Calculations on an O atom (bonded to 2 In and 2 Zn at 1.96 to 2.28 Å) in In-Ga-Zn oxide (amorphous, 5:1:3 metal atomic ratio) (no defects, quench #3) with HSE06 on r²SCAN geometries (remark: such values missed their lab check; a learned potential made the glass; the sign means little, as η is near 1) yield a ¹⁷O QCC (C_Q) of 1.70 MHz.
Calculations on the gas-phase reaction Al(CH3CH(CH2)CH3)2F → Al(CH3CH(CH2)CH3)2 + F with r²SCAN+rVV10//PBE0-D3(BJ) (remark: not checked against measurements) yield a molar enthalpy of reaction at 298 K of 662.0 kJ/mol.